First-principles data

Formula	Symmetry	Theory	Result	measured
Zr5In3C	P63/mcm	r2SCAN	density ρ 7.32 g/cm^3; ΔE vs. competing phases 32 meV/atom; cohesive energy per atom 5.36 eV/atom; density of states at the Fermi level 0.66 per eV per atom	-
SrGe(PO4)2	C2/m	r2SCAN	density ρ 3.97 g/cm^3; ΔE vs. competing phases -23 meV/atom; cohesive energy per atom 5.48 eV/atom	-
Zr₂MgN₃	Immm, no. 71	r2SCAN	density ρ 5.94 g/cm^3; ΔE vs. competing phases 19 meV/atom; cohesive energy per atom 6.30 eV/atom; density of states at the Fermi level 0.20 per eV per atom	-
Cd2Zn2TeSe3	C2	r²SCAN+rVV10	density ρ 5.61 g/cm^3; ΔE vs. competing phases 25 meV/atom; cohesive energy per atom 2.77 eV/atom	-
Fe₁₃Re₃	Amm2, no. 38	r2SCAN	density ρ 10.91 g/cm^3; ΔE vs. competing phases 50 meV/atom; cohesive energy per atom 5.15 eV/atom; density of states at the Fermi level 0.50 per eV per atom	-
ordered CdTe₀.₅Se₀.₂₅S₀.₂₅	I-4, no. 82	r²SCAN+rVV10	density ρ 5.57 g/cm^3; ΔE vs. competing phases 14 meV/atom; cohesive energy per atom 2.64 eV/atom	-
TiGe₂O₆	C2/c, no. 15	r²SCAN+U	density ρ 4.14 g/cm^3; ΔE vs. competing phases 51 meV/atom	-
La₄O₄TeS₂	Amm2, no. 38	r2SCAN	density ρ 5.71 g/cm^3; ΔE vs. competing phases 74 meV/atom; cohesive energy per atom 6.28 eV/atom	-
Sn₆Mn₆Ho	P6/mmm, no. 191	r2SCAN	density ρ 8.02 g/cm^3; ΔE vs. competing phases 2 meV/atom; density of states at the Fermi level 0.52 per eV per atom	-
TiTbO₃F	C2/m, no. 12	r2SCAN	density ρ 5.55 g/cm^3; ΔE vs. competing phases 48 meV/atom	-
BiGeTe₃	R-3, no. 148	r²SCAN+D4	density ρ 6.41 g/cm^3; ΔE vs. competing phases -35 meV/atom	-
hexagonal FeInO3	P63/mmc	r2SCAN	density ρ 6.19 g/cm^3; ΔE vs. competing phases 13 meV/atom; cohesive energy per atom 4.87 eV/atom	-
Cu3Mg2SbO6	R-3c	r2SCAN	density ρ 5.34 g/cm^3; ΔE vs. competing phases -23 meV/atom; cohesive energy per atom 4.59 eV/atom	-
Ga₆Fe₆Ho	Immm, no. 71	r2SCAN	density ρ 8.30 g/cm^3; ΔE vs. competing phases -14 meV/atom; density of states at the Fermi level 0.40 per eV per atom	-
CuLiO	I4/mmm, no. 139	r²SCAN+U	density ρ 4.25 g/cm^3; ΔE vs. competing phases -30 meV/atom	-
rock-salt PbSe	Fm-3m	r²SCAN+rVV10	density ρ 8.21 g/cm^3; ΔE vs. competing phases -358 meV/atom; cohesive energy per atom 3.57 eV/atom	density 8.26 g/cm³ (rock salt), cohesive energy 523 kJ/mol (heats of formation)
Mg₂Nd₅	C2/c, no. 15	r2SCAN	density ρ 5.70 g/cm^3; ΔE vs. competing phases 38 meV/atom; density of states at the Fermi level 1.16 per eV per atom	-
Cu₃KTe₃	P2₁/m, no. 11	HSE06	density ρ 5.05 g/cm^3; ΔE vs. competing phases 45 meV/atom	-
Li5ScO4	P2/m	r2SCAN	density ρ 2.72 g/cm^3; ΔE vs. competing phases 28 meV/atom; cohesive energy per atom 4.78 eV/atom	-
VSbO₅	Cc, no. 9	r2SCAN	density ρ 4.34 g/cm^3; ΔE vs. competing phases 204 meV/atom; cohesive energy per atom 4.84 eV/atom	-
ordered Sr₀.₅Ca₀.₅Ga₂O₄	Imm2, no. 44	r2SCAN	density ρ 4.69 g/cm^3; ΔE vs. competing phases 13 meV/atom; cohesive energy per atom 5.12 eV/atom	-
SnIn₂ZnO₆	Ibca, no. 73	r2SCAN	density ρ 6.84 g/cm^3; ΔE vs. competing phases 30 meV/atom; cohesive energy per atom 4.44 eV/atom	-
Tl₂Li₂GeTe₄	Fmm2, no. 42	r²SCAN+rVV10	density ρ 6.39 g/cm^3; ΔE vs. competing phases 21 meV/atom; cohesive energy per atom 2.98 eV/atom	-
Ga₅Cu₂La	Immm, no. 71	r2SCAN	density ρ 7.29 g/cm^3; ΔE vs. competing phases 49 meV/atom; density of states at the Fermi level 0.25 per eV per atom	-
InS	P6₃/mmc, no. 194	r²SCAN+rVV10	density ρ 4.61 g/cm^3; ΔE vs. competing phases 13 meV/atom; cohesive energy per atom 3.55 eV/atom	InS (orthorhombic, Pnnm): density 5.2 g/cm³ (298 K)
AlIrSr₂	R3m, no. 160	optB86b-vdW	density ρ 5.11 g/cm^3; ΔE vs. competing phases 20 meV/atom; density of states at the Fermi level 0.65 per eV per atom	-
Y₄N₃S	R-3m, no. 166	r2SCAN	density ρ 5.52 g/cm^3; ΔE vs. competing phases 1 meV/atom; cohesive energy per atom 6.26 eV/atom; density of states at the Fermi level 0.17 per eV per atom	-
Ni₄MgO₈	R-3m, no. 166	r²SCAN+U	density ρ 4.76 g/cm^3; ΔE vs. competing phases 55 meV/atom	-
La2Ti2O7	Cmc21	r2SCAN	density ρ 5.78 g/cm^3; ΔE vs. competing phases 7 meV/atom; cohesive energy per atom 7.01 eV/atom	La2Ti2O7 (monoclinic layered perovskite, P21): density 5.78 g/cm³ (theoretical density from unit cell)
Ba2S3	I41md	r2SCAN	density ρ 4.22 g/cm^3; ΔE vs. competing phases 49 meV/atom; cohesive energy per atom 4.51 eV/atom	density 4.13 g/cm³ (single crystal, X-ray density, X-ray diffraction)
ε-Bi₂O₃	Pccn, no. 56	r2SCAN	density ρ 8.51 g/cm^3; ΔE vs. competing phases -40 meV/atom; cohesive energy per atom 3.90 eV/atom	Bi2O3 (P21/c): density 9.33 g/cm³ (296.45 K), cohesive energy 1735.6 kJ/mol (298 K, standard enthalpy of atomisation)
Y9In3O2	P-3m1	r2SCAN	density ρ 5.81 g/cm^3; ΔE vs. competing phases 36 meV/atom; cohesive energy per atom 4.77 eV/atom; density of states at the Fermi level 0.53 per eV per atom	-